amorphous indium gallium oxide with an atomic In:Ga ratio of 1:2, O atom (bonded to 4 In; 3.64 Å from the defect) at an O vacancy holding two H (charge 0; as two H on metals; the missing O was bonded to 2 Ga; nearest metals Ga at 1.7 Å, Ga at 1.9 Å, Ga at 2.6 Å, In at 3.4 Å and In at 3.5 Å) | HSE06 on r2SCAN geometries (remark: such values missed their lab check; a learned potential made the glass; includes a lasting rearrangement of the glass) | C_Q(¹⁷O) -3.07 MHz
amorphous Ga-Zn oxide (Ga:Zn = 1:2), O atom (neighbours Zn at 1.91 Å (which has 4 O), Ga at 1.95 Å (5 O), Zn at 2.01 Å (4 O), Zn at 2.02 Å (5 O)), defect-free, quenched sample 4, 1 eV broadening, energy scale calibrated to ZnO's measured peak | r2SCAN with a full core hole (remark: such values missed their lab check; a learned potential made the glass) | E_onset (O K-edge, σ = 0.25 Mb) 532.59 eV | O K-edge XAS centroid (528–548 eV) 539.05 eV | E_peak (O K-edge XAS, peak 1 of 3) 534.6 eV | photon energy of O K-edge absorption peak 2 of 3 538.3 eV | O K-edge absorption peak energy (3rd of 3 peaks) 541.1 eV
the gas-phase ligand exchange IrF6 + Ga(CH3)3 → Ir(CH3)F5 + Ga(CH3)2F | r2SCAN-D4//ωB97X-D3(BJ) (remark: not checked against measurements; DFT didn't confirm the whole path; strong spin-orbit coupling is left out) | transition-state enthalpy at 298 K relative to the separated reactants, quartet path, step 2 of 2 -74.4 kJ/mol
baddeleyite-type hafnium oxide, N_{O}–Y_{Hf} pair, charge +3, spin 1/2, on the O site with 3 Hf at a mean 2.08 Å, about C1 symmetry, nucleus: O with 1 N at 1.36 Å and 3 Hf at 2.26 to 2.36 Å, 1.36 Å from the atom with the most spin | DFT-HSE06 | p-projected spin magnetization within the atom's PAW sphere 0.083 electrons